the aqueous conversion of [Bi(NH3)4(H2O)4]³⁺ (distorted dodecahedral, singlet) to [Bi(NH3)4(H2O)]³⁺ (square pyramidal, singlet) (liquid water as the balancing species) was studied in r2SCAN-D4/SMD//B3LYP-D4 with no outer waters (remark: not checked against measurements), where its standard Gibbs energy change at 25 °C equals 0.9 kJ/mol.
Within r2SCAN, interstitial Al in monoclinic HfO2 in P21/c (in the lowest form on its migration path) (remark: not checked against measurements) is found to have a relaxation volume (charge +3, Fermi level at the valence band top) of 6.6 Å³ and a relaxation volume (charge +3, Fermi level at the conduction band bottom) of 9.3 Å³.
interstitial H in amorphous In-Ga-Sn oxide (In:Ga:Sn = 4:1:1) (charge +1, as a hydroxyl whose O is bonded to Ga at 1.96 Å, In at 2.14 Å, In at 2.61 Å, with the next O 1.43 Å from H) was studied in r2SCAN (remark: a learned potential made the glass; this method's wavenumbers just missed their lab check), where its harmonic O-H stretch wavenumber equals 2388 cm-1, its O-H bond length equals 1.032 Å and its Bader charge of H equals 0.62 e.
The initial uptake of bis(ethylcyclopentadienyl)ruthenium after the inhibitor (tert-butyl)(dimethylamino)dimethylsilane (100 Pa; a full layer wherever it stays) on clean Cu(111) vs. SiOCH modelled as methylated a-SiO2 with 2.8 Si-CH3/nm² and 1.4 OH/nm² (under 10 Pa of precursor) was studied in transition-state theory on rev-vdW-DF2//r2SCAN+rVV10 (no better than guessing on published processes) (remark: this method missed its lab check on sticking probabilities; first steps on ideal surfaces, not a film's selectivity; one patch of a glass that a learned potential made; the limits are for a further step that takes 1 s or no time; the slab may have a lower form; this approach missed its lab check on selectivity; uptake on Cu(111) may be too high; uptake on SiOCH may be too high), where its lower limit of log10 of the uptake rate on Cu(111) over that on SiOCH (150 °C) equals 22.1, its lower limit of log10 of the uptake rate on Cu(111) over that on SiOCH (250 °C) equals 17.0, its lower limit of log10 of the uptake rate on Cu(111) over that on SiOCH (350 °C) equals 13.9, its upper limit of log10 of the uptake rate on Cu(111) over that on SiOCH (150 °C) equals 24.3, its upper limit of log10 of the uptake rate on Cu(111) over that on SiOCH (250 °C) equals 18.7 and its upper limit of log10 of the uptake rate on Cu(111) over that on SiOCH (350 °C) equals 15.3.
Within rev-vdW-DF2//r2SCAN+rVV10, the removal of one surface atom as Pd(g) on initially bare Pd(110), after adsorbing 18.7 Cl per nm² (0.86 nm² cell) (remark: not checked against measurements; a rebuilt layer, which a real surface needn't reach; an upper bound; its electronic state is in doubt; r2SCAN+rVV10's magnetism here may be an artefact) is found to have a removal energy (at the easiest site found, with any ligands taken from the surface) of 3.91 eV.
Within ωB97M-V/SMD//B3LYP-D4, aqueous Si–C hydrolysis by H2O in SiC or SiCO modeled as a Si(CH2SiH3)2F-CH2SiH3 cluster (pure water, 3 explicit water molecules added, associative alternative to the lowest pathway identified) (remark: this method missed its lab check) is found to have a Gibbs energy barrier at 25 °C (largest rise from the reactants or any minimum reached first) of 186.7 kJ/mol.
A free-standing 0.59 nm diameter [100] nanowire of IrAl in Pm-3m (6 atoms per repeat, as Al3Ir3, 300 K, current along the wire) was studied in PBEsol on rescaled r2SCAN geometries (remark: not checked against measurements; functionals differ widely on its moments; its moments gain little, and may vanish with more k-points), where its ballistic conductance equals 4.98 G₀, its ballistic conductance per cross-sectional area equals 1.44 ×10¹⁵ S/m², its ratio to the bulk's ballistic conductance per area equals 4.20 and its ratio to the bulk's conductivity (at the same constant relaxation time) equals 2.48.
A Ga atom (neighbours O at 1.82, 1.84, 1.84 and 1.85 Å; nearest metal Ga at 2.80 Å; 4.08 Å from the defect) at an O vacancy (charge +1; the missing O was bonded to 3 Ga and 1 Zn; nearest metals Ga at 1.6 Å, Zn at 2.2 Å, Ga at 2.5 Å, Ga at 2.5 Å and Ga at 3.2 Å) in non-crystalline Ga-Zn oxide of metal composition Ga:Zn = 5:1 was studied in r2SCAN (remark: not checked against measurements; a learned potential made the glass; this method's Ga and In couplings were 30 to 70% too small in two measured radicals; the isotropic part lacks core polarization; this form is never the stable one in HSE06), where its isotropic ⁶⁹Ga hyperfine coupling equals 153 MHz, its principal ⁶⁹Ga hyperfine value (smallest in size) equals 148 MHz, its principal ⁶⁹Ga hyperfine value (middle in size) equals 148 MHz and its principal ⁶⁹Ga hyperfine value (largest in size) equals 162 MHz.
Within ωB97M-V//r2SCAN+rVV10, the reaction [C4H7O2]* + Ru(tmm)(CO)3 → [C4H7O2]Ru(tmm)(CO)2* + CO (Ru(tmm)(CO)3 = tricarbonyl(trimethylenemethane)ruthenium) at a full inhibitor layer of butanoic acid (bound by nPrCOOH + NH2* → C4H7O2* + NH3; 4.3 per nm²) on amorphous Si3N4 surface with 4.3 NH2 nm⁻² and 4.3 NH nm⁻² (supercell area of 1.16 nm²) (remark: not checked against measurements; its edge-sharing tetrahedra may be unusually reactive; one patch of a glass that a learned potential made; the slab has a lower form) is found to have a transition-state energy (relative to the separated reactants) of 1.44 eV, an activation barrier (from the adsorbed state) of 2.05 eV, a reaction energy (from the separated reactants to the adsorbed products) of 1.31 eV and a reaction energy (from the separated reactants to the separated products) of 1.15 eV.
Within r2SCAN ΔSCF on r2SCAN+rVV10 geometries, a C atom (in C5HF6O2; bonded to H and 2 C) of reacted hexafluoroacetylacetone (enol) (split into C5HF6O2 (on Ga) and H (on O)) on a-InGaZnO4 with OH coverage of 6.9 nm⁻² (adsorbed at an areal density of 0.86/nm²) (remark: not checked against measurements; one small patch, and a learned potential made the glass; the surface is metastable, as it has a lower form; other products may be lower) is found to have an initial-state part of the C 1s shift (relative to C bonded to H and 2 C in gaseous Hhfac) of -0.48 eV.
Within ωB97M-V/SMD//B3LYP-D4, the second intermediate in the aqueous cleavage of the Si-F bond of Si(OH)F2-F by water (3 further explicit waters, in pure water, associative path; at this point: adduct) is found to have a Si-F Wiberg bond order (bond to the leaving group) of 0.49, an intrinsic atomic orbital charge on the central Si of 2.01 e and an intrinsic atomic orbital charge on the leaving F of -0.63 e.
Within transition-state theory on HSE06-D3(BJ)//r2SCAN+rVV10, WF6 adsorbed on a full inhibitor layer of bis(dimethylamino)dimethylsilane (bound by SiMe2(NMe2)2 + H* → SiC4H12N* + C2H7N; 2.1 per nm²), less one molecule per cell, on amorphous SiO2 with 4.1 OH per nm² (1.45 nm² cell, gas at 10 Pa) (remark: not checked against measurements; one patch of a glass that a learned potential made; the reference layer relaxed to a lower form; the slab has a lower form; with estimated vibrations) is found to have a log10 of the equilibrium fractional coverage by the intact molecule, ignoring reactions (400 °C) of -8.5.
Within PBE0-D3(BJ), the gas-phase reaction [Zn(iBu)2]2 → 2 Zn(iBu)2 (remark: not checked against measurements; the dimer is a loose pair) is found to have a dissociation enthalpy at 298 K of 20.4 kJ/mol and a reaction entropy at 298 K and 1 bar of 174 J/(mol K).
Within LDA, ZrO2 with the monoclinic P21/c structure and dual cation substitution by Al (12.5%) and W (6.25%) (no applied stress, one SQS realization with cell contents Zr26Al4W2O64) is found to have a mean static permittivity (at fixed strain) of 20.5, a lowest principal static permittivity (at fixed strain) of 16.2, a middle principal static permittivity (at fixed strain) of 20.5 and a highest principal static permittivity (at fixed strain) of 24.6.
Within RPBE, the hcp Ru(0001) / δ-Ni2Si(010) junction (bottom layer named first, 11:2 surface-cell coincidence, residual strain ≤ 1.8%, close-packed rows at 1° to those of the preceding crystal) (remark: the same calculation in r2SCAN missed its lab check; an idealized interface) is found to have a work of adhesion (between the lower Ru and the upper Ni2Si) of 3.52 J/m².
The etch step (*Si)2(*SiH)Si(OH) + H2O(g) → (*Si)(*SiH)Si(OH)2 + *SiH (H2O breaking the Si-Si back bond) on Si(100)-(2×1), with one OH and one H on each dimer, and every OH on the same side of the row (1.18 nm² cell) was studied in RPBE//r2SCAN+rVV10 (remark: r2SCAN+rVV10 missed its lab check on barriers), where its activation barrier (from the adsorbed state) equals 1.75 eV, its transition-state energy (relative to the separated reactants) equals 1.47 eV and its reverse barrier equals 1.39 eV.
Within r2SCAN+rVV10, the etch step *WCl3 + *Cl → WCl4(g) (the W is an adatom, and takes Cl from the terrace) on W(110) bearing 5.3 terrace Cl per nm² (cell area 1.13 nm²) (remark: not checked against measurements) is found to have a reaction energy (to the adsorbed products, before desorption) of 0.48 eV.
Within rev-vdW-DF2, AlCl3F* on Al-terminated RuAl(100) is found to have a shortest bond from adsorbate Al to surface Ru of 2.58 Å, a shortest bond from adsorbate Al to surface Al of 2.73 Å, a shortest bond from adsorbate Cl to surface Al of 2.34 Å, a shortest bond from adsorbate F to surface Al of 1.85 Å, a longest Al-Cl bond length within the adsorbate of 2.43 Å and a Al-F bond length within the adsorbate of 1.88 Å.
Within r2SCAN+rVV10//rev-vdW-DF2, the reaction hfac* + O* → CF3C(O)CC(CF3)O* + OH* on Ir(111) (hfac: hexafluoroacetylacetonate) (remark: not checked against measurements) is found to have a reaction energy (each species adsorbed separately) of 0.23 eV.
Within RPBE//rev-vdW-DF2, MoO2I2* dissociation to MoO2I* + I* on B/Mo(110) with 23.2 B atoms/nm² (A = 1.12 nm²) (remark: the path may rise further; only an estimate, as no saddle converged) is found to have an activation barrier from the adsorbed reactant of 0.39 eV and an energy of the transition state relative to the gas-phase reactant of -0.05 eV.
Within ωB97X-D3(BJ), gaseous SiMe2Ph (name: dimethyl(phenyl)silicon) is found to have a shortest Si-C distance (center to ligand) of 1.868 Å, a longest Si-C distance (center to ligand) of 1.879 Å and a C-Si-C angle of 111 degrees.
Within r2SCAN, B on Ga's site next to interstitial H in zinc-blende GaAs in F-43m (charge 0, C3v symmetry, local vibrational mode: the highest of 4, mainly a stretch of B-H) (remark: the harmonic and anharmonic values are both rough; the neighbours' giving way would lower it by roughly 1%) is found to have an anharmonic fundamental wavenumber (along this mode alone) of 1736 cm-1, an anharmonic first-overtone wavenumber of 3208 cm-1, an anharmonic fundamental wavenumber (with D in place of H) of 1334 cm-1, an anharmonic H/D wavenumber ratio of 1.301 and an anharmonic change of the wavenumber (from the harmonic one) of -14.6 %.
Within LAK on r2SCAN geometries, an O atom (neighbours Ga at 1.85 Å (which has 4 O), Ga at 1.89 Å (3 O), Ga at 1.96 Å (6 O); 3.03 Å from the defect) at an O vacancy (charge +1; the missing O was bonded to 3 Ga; nearest metals Ga at 1.6 Å, Ga at 1.8 Å, Ga at 2.1 Å, Ga at 3.2 Å and Ga at 3.9 Å) in non-crystalline In-Ga oxide of metal composition In:Ga = 1:5 (remark: a learned potential made the glass; this form is never the stable one in HSE06) is found to have a net s spin on the atom (in its PAW sphere) of 0.005 electrons and a net p spin on the atom (in its PAW sphere) of 0.065 electrons.
the 3C polytype of SiC (F-43m) with phosphorus substituting for 6.25% of the carbon at a dopant density of 3.0×10²¹ cm⁻³ (periodically doped with neutral impurities, r2SCAN cell parameters from before doping) was studied in r2SCAN (remark: not checked against measurements), where its change from spin-orbit coupling in the Fermi level's depth in the band (undoped host with as many electrons in rigid bands) equals 0.000 eV.